Relaxed structures from a DFT study of interstitial H in amorphous In-Ge oxide (In:Ge = 5:1)

They can include metastable forms and reference structures, such as a clean host or a free molecule. Learned potentials proposed many of the starting structures, and made any amorphous part.

A periodic cell (Ge10HIn50O95, charge -1), relaxed in r2SCAN:
156
Lattice="12.8137 0 0 0 12.8137 0 0 0 12.8137" pbc="T T T"
In 9.045 11.076 0.02
O 12.308 5.467 0.158
O 9.58 8.913 0.337
In 3.117 10.981 0.485
O 4.438 3.191 0.59
O 4.781 6.509 0.699
In 11.162 0.756 0.755
O 1.907 6.818 0.772
O 6.277 8.647 0.765
O 8.221 6.393 0.935
O 12.156 2.66 1.138
In 12.51 10.661 1.075
O 12.714 8.628 1.22
O 0.218 12.73 1.151
In 1.211 4.816 1.267
In 4.507 1.234 1.36
O 10.597 11.445 1.476
In 8.02 2.274 1.79
In 8.183 8.415 1.826
O 4.399 11.891 1.754
O 2.467 1.28 1.872
O 9.372 4.019 1.926
O 6.722 4.218 1.851
O 8.174 10.585 1.933
Ge 5.133 7.81 1.989
In 4.67 4.584 2.109
O 3.804 8.985 2.113
O 1.734 10.579 2.081
In 6.407 11.541 2.055
O 6.444 0.835 2.295
Ge 8.122 5.204 2.257
In 1.723 8.323 2.304
O 9.883 1.354 2.418
O 2.666 4.327 2.658
In 11.174 3.256 2.807
O 6.563 7.658 3.046
In 1.203 12.636 3.032
O 12.777 4.68 3.093
O 4.249 6.529 3.128
O 4.71 2.492 3.3
In 9.687 10.968 3.37
O 12.308 11.482 3.608
In 2.538 2.54 3.655
O 9.106 8.799 3.685
In 3.747 10.58 3.742
O 5.844 10.421 3.783
O 7.611 2.432 3.944
O 8.235 5.818 3.855
O 0.661 7.421 3.912
O 0.638 1.655 3.993
Ge 6.015 1.695 4.201
O 10.95 6.313 4.337
Ge 12.659 5.88 4.364
O 2.775 12.278 4.369
O 8.468 12.285 4.456
O 10.414 3.158 4.729
O 5.574 4.848 4.738
In 9.259 1.387 4.761
Ge 4.507 6.271 4.847
O 2.777 9.005 4.813
O 5.483 0.174 4.903
In 7.338 7.993 4.936
In 10.424 8.198 5.207
In 9.52 5.024 5.311
O 10.547 10.37 5.257
Ge 12.029 11.307 5.313
In 6.733 11.365 5.476
O 3.182 2.281 5.656
O 3.054 5.904 5.666
O 5.36 7.569 5.686
In 1.005 8.265 5.854
O 11.645 0.103 5.977
O 6.072 2.323 6.019
O 0.334 5.623 5.996
In 0.51 1.693 6.07
H 1.097 3.472 6.079
O 8.852 7.075 6.089
O 0.536 10.528 6.149
In 3.653 0.215 6.211
Ge 6.188 4.06 6.201
O 7.601 9.613 6.233
O 4.526 10.896 6.481
O 7.801 4.556 6.627
O 11.893 8.214 6.593
In 3.903 8.856 6.597
In 2.944 4.091 6.684
O 8.902 1.532 6.864
O 1.726 0.333 7.085
O 10.358 4.886 7.301
O 5.01 4.493 7.436
O 7.058 11.915 7.549
O 12.12 2.408 7.635
O 2.153 8.125 7.561
In 10.549 0.554 7.793
In 12.445 4.596 7.847
In 6.69 1.101 8.044
In 0.876 11.489 7.985
In 9.114 3.358 8.123
In 8.709 6.568 8.091
In 8.503 10.177 8.078
O 4.622 0.376 8.233
O 1.949 4.6 8.386
In 5.282 11.05 8.498
O 9.972 11.508 8.524
O 6.575 6.755 8.649
O 9.581 8.381 8.615
O 4.548 8.97 8.568
In 11.66 8.206 8.701
O 12.612 6.429 8.819
O 7.161 2.885 8.899
In 1.836 6.684 9.047
O 12.28 12.714 9.042
O 12.609 9.997 9.157
In 6.09 4.7 9.311
O 6.917 9.633 9.349
O 2.421 11.236 9.349
O 10.082 1.917 9.363
O 8.613 5.018 9.404
Ge 5.894 8.204 9.39
In 0.004 1.821 9.615
O 12.787 3.871 9.995
O 2.091 1.795 10.095
In 3.362 0.176 10.153
O 7.352 0.427 10.201
O 4.632 3.507 10.253
In 11.188 11.351 10.295
In 2.507 3.843 10.44
O 5.026 11.607 10.52
O 3.044 5.876 10.562
In 1.396 9.979 10.688
O 1.272 7.88 10.811
O 5.236 7.719 10.93
O 9.467 10.152 10.902
O 11.167 7.774 10.977
In 8.972 1.64 11.06
O 8.391 7.262 11.167
Ge 9.645 8.475 11.442
Ge 6.235 12.577 11.373
O 6.745 4.973 11.46
In 8.862 5.169 11.46
O 12.347 1.479 11.665
O 9.961 3.524 11.746
O 12.553 10.716 11.784
In 5.801 3.062 11.904
O 9.99 12.783 11.925
O 5.096 0.966 12.007
In 12.052 3.653 11.966
In 3.259 7.359 11.981
O 2.939 9.44 12.053
O 2.504 12.549 12.076
In 6.544 6.925 12.332
O 1.573 3.499 12.417
In 12.744 7.372 12.37
O 7.612 2.182 12.553
O 7.017 11.741 12.688
In 1.364 1.372 12.787

A periodic cell (Ge10HIn50O95, charge -1), relaxed in HSE06:
156
Lattice="12.8137 0 0 0 12.8137 0 0 0 12.8137" pbc="T T T"
In 1.356 1.372 0
In 9.059 11.077 0.033
O 12.328 5.448 0.127
O 9.563 8.911 0.362
In 3.087 10.992 0.458
O 4.443 3.16 0.584
O 4.766 6.512 0.697
In 11.152 0.758 0.808
O 1.901 6.808 0.766
O 6.254 8.629 0.789
O 8.161 6.42 0.982
O 12.114 2.663 1.132
In 12.509 10.665 1.062
O 12.705 8.626 1.185
O 0.21 12.74 1.168
In 1.203 4.806 1.255
In 4.522 1.207 1.357
O 10.606 11.427 1.512
O 4.385 11.838 1.732
In 7.959 2.259 1.775
In 8.159 8.423 1.847
O 2.491 1.265 1.879
O 9.303 4.024 1.872
O 6.681 4.225 1.883
O 8.167 10.588 1.925
Ge 5.123 7.791 2.005
O 1.713 10.558 2.03
In 6.401 11.539 2.002
O 6.462 0.793 2.089
In 4.635 4.581 2.058
O 3.783 8.937 2.163
Ge 8.077 5.206 2.266
In 1.692 8.317 2.27
O 9.845 1.387 2.416
O 2.652 4.29 2.633
In 11.103 3.345 2.74
O 12.739 4.726 3.047
In 1.244 12.626 3.031
O 4.295 6.476 3.132
O 6.542 7.714 3.085
O 4.728 2.482 3.301
In 9.657 10.951 3.375
O 12.384 11.487 3.624
In 2.569 2.528 3.672
O 9.088 8.807 3.698
In 3.781 10.557 3.726
O 5.865 10.498 3.788
O 7.55 2.37 3.927
O 8.246 5.81 3.855
O 0.698 7.415 3.935
O 0.717 1.618 4.032
O 10.963 6.34 4.342
Ge 5.947 1.815 4.371
Ge 12.664 5.883 4.362
O 2.815 12.244 4.353
O 8.514 12.289 4.48
In 9.248 1.419 4.719
O 10.371 3.206 4.657
O 5.617 4.855 4.797
Ge 4.522 6.245 4.854
O 2.797 9.043 4.851
O 5.504 0.236 4.959
In 7.329 8.029 4.96
In 10.428 8.203 5.198
O 10.591 10.356 5.21
In 9.538 5.052 5.315
Ge 12.051 11.313 5.304
In 6.763 11.423 5.47
O 3.066 5.834 5.631
O 3.293 2.28 5.65
O 5.346 7.562 5.69
In 1.023 8.346 5.843
O 11.674 0.077 6.011
O 0.304 5.478 5.96
In 0.503 1.664 6.087
O 6.097 2.406 6.1
H 1.162 3.396 6.109
O 8.85 7.107 6.083
In 3.645 0.183 6.207
O 7.594 9.656 6.234
O 0.525 10.529 6.181
Ge 6.204 4.139 6.289
O 4.534 10.899 6.502
O 11.918 8.185 6.562
In 3.918 8.86 6.611
In 2.954 4.063 6.695
O 7.821 4.624 6.657
O 8.981 1.572 6.81
O 1.733 0.308 7.07
O 10.354 4.876 7.302
O 5.005 4.559 7.487
O 2.173 8.078 7.535
O 7.057 11.954 7.554
O 12.134 2.393 7.651
In 10.537 0.553 7.794
In 12.437 4.576 7.846
In 0.857 11.502 8
In 6.631 1.096 8.136
In 9.101 3.352 8.107
In 8.696 6.559 8.073
In 8.507 10.17 8.072
O 4.6 0.367 8.245
O 1.966 4.597 8.386
In 5.305 11.052 8.485
O 9.958 11.505 8.528
O 9.588 8.367 8.578
O 4.564 8.981 8.572
O 6.583 6.773 8.674
In 11.656 8.184 8.667
O 7.13 2.913 8.837
O 12.612 6.42 8.795
In 1.829 6.665 9.034
O 12.261 12.711 9.05
O 12.591 9.972 9.145
O 10.021 1.902 9.348
In 6.092 4.722 9.347
O 6.927 9.637 9.339
O 8.589 5.018 9.387
Ge 5.898 8.218 9.403
O 2.366 11.238 9.38
In 0.038 1.807 9.617
O 2.119 1.799 10.037
O 12.799 3.854 9.984
In 3.347 0.159 10.152
O 7.337 0.458 10.215
O 4.638 3.532 10.274
In 11.197 11.306 10.268
In 2.511 3.838 10.433
O 5.024 11.613 10.491
O 3.015 5.878 10.568
In 1.373 9.95 10.686
O 1.262 7.868 10.802
O 5.245 7.727 10.939
O 9.502 10.139 10.933
O 11.168 7.773 10.99
In 8.993 1.642 11.081
O 8.413 7.248 11.206
In 8.845 5.149 11.428
Ge 6.232 12.559 11.366
O 6.741 4.986 11.47
Ge 9.659 8.463 11.481
O 12.374 1.486 11.658
O 9.985 3.547 11.703
O 12.556 10.728 11.774
In 5.795 3.046 11.902
In 12.061 3.639 11.943
O 9.973 0.001 11.998
O 5.11 0.949 11.999
In 3.251 7.355 11.977
O 2.915 9.43 12.057
O 2.51 12.582 12.081
In 6.541 6.93 12.345
O 1.58 3.481 12.417
In 12.743 7.351 12.357
O 7.631 2.261 12.515
O 7.024 11.667 12.625

A periodic cell (Ge10HIn50O95, charge -1), relaxed in r2SCAN:
156
Lattice="12.8137 0 0 0 12.8137 0 0 0 12.8137" pbc="T T T"
In 1.386 1.415 0.028
O 12.309 5.488 0.128
In 9.075 11.075 0.063
O 9.614 8.904 0.376
In 3.092 10.974 0.512
In 11.232 0.747 0.564
O 4.455 3.208 0.639
O 4.813 6.532 0.719
O 1.924 6.818 0.78
O 6.319 8.679 0.771
O 8.218 6.433 0.979
In 12.54 10.628 1.047
O 12.285 2.684 1.126
In 1.198 4.813 1.242
O 0.226 12.713 1.21
O 12.771 8.607 1.309
In 4.466 1.246 1.401
O 10.664 11.434 1.488
In 7.978 2.33 1.763
O 4.396 11.905 1.754
O 2.428 1.312 1.928
O 9.371 4.065 1.923
O 6.724 4.254 1.923
In 8.204 8.452 1.871
O 9.865 1.435 1.972
Ge 5.164 7.869 1.985
O 3.806 9.016 2.033
O 8.198 10.615 1.973
In 4.67 4.645 2.12
In 6.426 11.585 2.138
O 1.73 10.589 2.18
O 6.39 0.885 2.329
Ge 8.138 5.245 2.289
In 1.79 8.253 2.392
O 2.669 4.415 2.661
In 11.17 3.209 2.76
O 12.775 4.653 3.028
H 10.563 0.538 3.082
O 4.229 6.617 3.125
O 6.571 7.683 3.073
In 1.119 12.69 3.131
O 4.639 2.504 3.393
In 9.638 11.064 3.464
In 2.474 2.634 3.644
In 3.681 10.66 3.686
O 9.098 8.81 3.764
O 5.758 10.432 3.785
O 8.306 5.875 3.881
O 10.712 0.125 3.975
O 0.565 1.79 4.019
O 7.609 2.388 3.958
O 0.796 7.254 4.045
Ge 5.987 1.691 4.22
Ge 0.002 5.689 4.437
O 2.817 12.415 4.384
O 11.135 6.206 4.535
O 8.184 12.205 4.492
O 10.321 3.114 4.649
O 5.542 4.909 4.732
O 2.84 9.01 4.736
O 11.178 10.243 4.652
Ge 4.559 6.388 4.825
In 9.168 1.292 4.867
O 5.439 0.2 4.989
In 7.442 7.957 4.969
Ge 12.457 11.471 4.983
In 10.57 8.182 5.112
In 9.564 4.98 5.319
In 6.611 11.28 5.548
O 3.104 6.157 5.701
O 5.445 7.628 5.701
O 2.697 2.529 5.754
In 1.039 8.436 5.827
O 0.57 4.872 5.884
O 5.976 2.379 6.01
In 0.624 1.613 6.075
O 8.983 7.064 6.1
O 0.731 10.506 6.084
Ge 6.161 4.105 6.197
In 3.68 0.169 6.272
O 7.636 9.585 6.284
O 12.005 12.655 6.315
O 4.528 10.869 6.536
O 7.795 4.557 6.614
O 11.953 8.134 6.588
In 3.912 8.832 6.596
In 2.892 4.364 6.66
O 8.912 1.46 6.932
O 1.842 0.343 7.194
O 10.381 4.812 7.319
O 5 4.574 7.435
O 12.331 2.433 7.585
O 2.15 8.131 7.553
O 7.021 11.867 7.621
In 10.599 0.48 7.805
In 12.44 4.565 7.914
In 0.776 11.514 7.917
In 6.683 1.048 8.122
In 9.102 3.327 8.126
In 8.729 6.558 8.082
In 8.468 10.153 8.148
O 4.626 0.362 8.28
O 1.941 4.627 8.419
O 9.96 11.469 8.541
O 4.536 8.934 8.589
In 5.249 11.019 8.577
O 6.596 6.757 8.66
In 11.652 8.208 8.69
O 9.577 8.362 8.662
O 12.622 6.437 8.768
O 7.158 2.865 8.89
In 1.834 6.724 9.073
O 12.584 10 9.136
O 12.277 12.716 9.13
O 10.131 1.907 9.338
In 6.12 4.707 9.311
O 2.377 11.254 9.312
O 8.591 5.001 9.394
Ge 5.887 8.182 9.415
O 6.89 9.621 9.421
In 0.064 1.81 9.611
O 12.75 3.853 9.994
O 2.123 1.822 10.113
In 3.32 0.155 10.164
O 7.33 0.422 10.237
O 4.658 3.525 10.249
In 11.163 11.322 10.316
In 2.556 3.862 10.44
O 3.051 5.903 10.572
In 1.399 9.985 10.642
O 5.004 11.615 10.587
O 1.266 7.892 10.817
O 9.447 10.123 10.936
In 8.979 1.623 11.037
O 5.246 7.7 10.961
O 11.197 7.786 11.001
O 8.427 7.228 11.198
Ge 6.221 12.587 11.436
O 6.752 4.978 11.48
In 8.863 5.132 11.455
Ge 9.665 8.455 11.479
O 12.393 1.476 11.667
O 9.981 3.496 11.724
O 12.568 10.681 11.782
O 10.011 12.719 11.813
In 5.785 3.069 11.917
In 12.064 3.666 11.964
In 3.276 7.383 12.003
O 2.931 9.466 12.032
O 5.087 0.984 12.059
O 2.492 12.572 12.116
O 1.616 3.524 12.391
In 6.578 6.934 12.359
In 12.766 7.404 12.406
O 7.61 2.225 12.514
O 7.047 11.789 12.747

A periodic cell (Ge10HIn50O95, charge -1), relaxed in HSE06:
156
Lattice="12.8137 0 0 0 12.8137 0 0 0 12.8137" pbc="T T T"
In 1.378 1.426 0.067
O 12.327 5.464 0.104
In 9.075 11.08 0.065
O 9.571 8.913 0.395
In 3.046 11.012 0.485
In 11.243 0.748 0.563
O 4.478 3.191 0.654
O 4.801 6.535 0.725
O 1.91 6.807 0.763
O 6.29 8.668 0.801
O 8.164 6.475 1.032
In 12.524 10.632 1.027
O 12.29 2.706 1.116
In 1.194 4.793 1.226
O 12.734 8.605 1.249
O 0.224 12.717 1.23
In 4.468 1.233 1.417
O 10.662 11.436 1.475
O 4.39 11.872 1.715
In 7.967 2.331 1.76
O 2.442 1.296 1.941
O 9.871 1.473 1.93
O 9.339 4.091 1.881
O 6.712 4.254 1.946
In 8.174 8.481 1.901
Ge 5.154 7.846 2.01
O 8.198 10.645 1.979
In 4.661 4.633 2.11
O 3.776 8.96 2.098
O 1.697 10.553 2.127
In 6.409 11.578 2.109
O 6.38 0.865 2.323
Ge 8.114 5.255 2.3
In 1.728 8.255 2.325
O 2.663 4.38 2.625
In 11.133 3.278 2.696
O 12.764 4.689 3.013
H 10.568 0.569 3.051
O 4.289 6.556 3.141
O 6.553 7.739 3.113
In 1.129 12.667 3.151
O 4.641 2.485 3.413
In 9.639 11.092 3.464
In 2.486 2.633 3.657
In 3.701 10.591 3.672
O 9.087 8.831 3.78
O 5.772 10.477 3.788
O 10.711 0.153 3.934
O 7.609 2.351 3.939
O 8.302 5.871 3.886
O 0.625 1.748 4.046
O 0.804 7.288 4.029
Ge 5.988 1.687 4.241
Ge 12.806 5.726 4.419
O 2.842 12.332 4.362
O 11.128 6.245 4.505
O 8.229 12.213 4.541
O 10.307 3.16 4.581
O 11.169 10.262 4.641
In 9.2 1.318 4.846
O 5.57 4.891 4.77
Ge 4.593 6.36 4.846
O 2.872 9.023 4.82
O 5.447 0.204 5.019
In 7.445 7.979 4.989
Ge 12.458 11.467 4.996
In 10.574 8.203 5.101
In 9.581 5.003 5.311
In 6.64 11.302 5.549
O 3.131 6.122 5.696
O 5.459 7.607 5.723
O 2.674 2.576 5.761
In 1.066 8.433 5.84
O 0.54 4.942 5.879
O 6.014 2.377 6.013
In 0.659 1.605 6.089
O 8.989 7.081 6.096
O 0.7 10.491 6.106
Ge 6.188 4.094 6.221
In 3.684 0.049 6.26
O 7.624 9.601 6.304
O 12 12.653 6.316
O 7.815 4.569 6.611
O 11.964 8.14 6.565
In 3.939 8.812 6.63
O 4.571 10.845 6.569
In 2.918 4.367 6.692
O 9.003 1.49 6.889
O 1.858 0.288 7.151
O 10.382 4.8 7.307
O 5.024 4.559 7.453
O 12.386 2.445 7.585
O 2.174 8.09 7.559
O 7.03 11.895 7.634
In 10.592 0.467 7.808
In 12.438 4.57 7.899
In 0.744 11.512 7.92
In 9.103 3.315 8.099
In 8.712 6.552 8.06
In 8.477 10.144 8.148
In 6.623 1.048 8.157
O 4.605 0.332 8.28
O 1.949 4.638 8.43
O 9.575 8.345 8.639
O 4.556 8.943 8.613
In 5.294 11.014 8.59
O 9.95 11.465 8.554
O 6.597 6.761 8.687
In 11.64 8.204 8.656
O 7.147 2.868 8.825
O 12.609 6.44 8.762
In 1.813 6.713 9.084
O 12.554 9.99 9.137
O 12.263 12.727 9.129
O 10.091 1.895 9.329
In 6.139 4.7 9.318
O 2.312 11.255 9.335
O 8.568 4.995 9.361
Ge 5.896 8.183 9.44
O 6.905 9.616 9.423
In 0.082 1.815 9.607
O 2.144 1.838 10.031
O 12.722 3.844 9.979
In 3.282 0.139 10.135
O 7.301 0.46 10.256
O 4.683 3.545 10.276
In 11.157 11.32 10.314
In 2.583 3.858 10.44
O 3.022 5.907 10.591
In 1.367 9.966 10.643
O 4.995 11.643 10.577
O 1.254 7.89 10.813
In 8.984 1.619 11.045
O 5.259 7.704 10.983
O 11.183 7.781 11.023
O 9.468 10.111 10.959
O 8.439 7.213 11.235
In 8.859 5.123 11.405
Ge 6.209 12.595 11.447
O 6.765 4.98 11.489
Ge 9.665 8.449 11.515
O 12.411 1.48 11.671
O 9.983 3.51 11.696
O 12.571 10.717 11.772
O 10.011 12.725 11.821
In 5.795 3.068 11.937
In 12.061 3.657 11.941
In 3.273 7.386 12.006
O 5.109 0.986 12.101
O 2.893 9.465 12.056
O 2.492 12.62 12.107
O 1.635 3.506 12.377
In 6.578 6.93 12.384
In 12.758 7.373 12.382
O 7.623 2.241 12.513
O 7.05 11.768 12.725
